Computed values

Within r2SCAN+rVV10, the reaction O-H* + VO(OiPr)3 → O-V(OH)(OiPr)3* (addition across a double bond) on alpha-cristobalite SiO₂ (101) surface, single silanol coverage 4.9 /nm² (1.63 nm² cell) (remark: not checked against measurements) is found to have an adsorption energy before reaction, E(adsorbed) − E(separated) of -1.32 eV, an E_rxn (product vs. separated reactants) of -0.71 eV and a product energy referenced to the separated reactants, at the energetically preferred site found of -1.06 eV. An O atom (bonded to 2 Ga and 1 Zn; 1.94 Å from the defect) at interstitial H (charge -1; as a hydroxyl; nearest metals Ga at 2.3 Å, Zn at 2.4 Å, Zn at 2.7 Å, In at 2.8 Å and Ga at 2.8 Å) in In-Ga-Zn oxide (amorphous, 1:3:2 metal atomic ratio) was studied in HSE06 on r2SCAN geometries (remark: such values missed their lab check; a learned potential made the glass; metals trap two of the electrons, and in HSE06 such forms are almost never as stable as charge +1; includes a lasting rearrangement of the glass), where its ¹⁷O QCC (C_Q) equals 4.38 MHz. Within DD-PBE0 on HSE06 geometries, an Al-on-Sn substitution complexed with an In-on-Sn substitution (AlSn–InSn) in rutile tin(IV) oxide (charge -1, spin 1/2, about Cs symmetry, nucleus: Sn with 6 O at 2.01 to 2.18 Å, 2.18 Å from the atom with the most spin) is found to have a site spin magnetisation (Voronoi-cell integration) of -0.006 electrons. Within ωB97X-D3(BJ), the transition structure for IrH(CH₃O)Cl(CO)₂ formation from IrCl(CO)₂ and CH₃OH by gas-phase oxidative addition (singlet path) is found to have an O···H separation in the bond undergoing cleavage of 1.51 Å, a Mayer bond order of the breaking O–H bond of 0.28, a forming Ir–O bond length of 2.03 Å, a Mayer bond order of the forming Ir-O bond of 0.59, a forming Ir–H bond length of 1.60 Å and a Mayer bond order of the forming Ir-H bond of 0.70. Within r2SCAN + T-matrix and Boltzmann transport, a C-on-Zn substitution (CZn) in zinc monoselenide (neutral, 1e20 defects/cm³, 300 K, relaxation-time approximation) (remark: this method missed its lab check) is found to have a frequency up to which the spectral thermal conductivity integrates to 50% of κ_lat of 1.5 THz and a phonon mean free path at 50% cumulative thermal conductivity of 52 nm. A Sc-on-Hf substitution complexed with a H interstitial (Sc_Hf–Hᵢ) in hafnium zirconate (#7) (polar orthorhombic phase, Hf and Zr in alternate (001) planes, charge -1, spin 1/2, about C1 symmetry, nucleus: Sc with 7 O at 2.10 to 2.32 Å and 1 H at 2.36 Å, part of the defect, 3.77 Å from the atom with the most spin) was studied in PBEsol on HSE06 geometries (remark: not checked against measurements; this charge is never the stable one), where its ⁴⁵Sc quadrupolar coupling constant CQ equals -8.37 MHz. Within RPBE-D3//r2SCAN+rVV10, SiH2(NHtBu)2 adsorbed on Si(110), with one H on each top Si atom (coverage 0.60 per nm², intact) (remark: not checked against measurements) is found to have an E_slab+ads − E_slab − E_ads,free of -0.50 eV. A Zn atom (bonded to 4 O; 2.87 Å from the defect) at interstitial H (charge -1; as a hydroxyl; nearest metals Zn at 2.3 Å, Zn at 2.5 Å, Zn at 2.5 Å, Zn at 2.6 Å and Zn at 2.9 Å) in In-Ga-Zn oxide (amorphous, 1:1:4 metal atomic ratio) was studied in r2SCAN meta-GGA (remark: not checked against measurements; a learned potential made the glass; metals trap two of the electrons, and in HSE06 such forms are almost never as stable as charge +1; includes a lasting rearrangement of the glass; without the cell's charged background, about 0.2 eV higher per unit of positive charge; with the core hole its sign may differ), where its initial-state zinc 1s core-electron binding energy minus its mean value in the film without defects equals 0.00 eV and its Zn 1s BE shift (initial state only, same atom, defective minus pristine) equals -0.10 eV.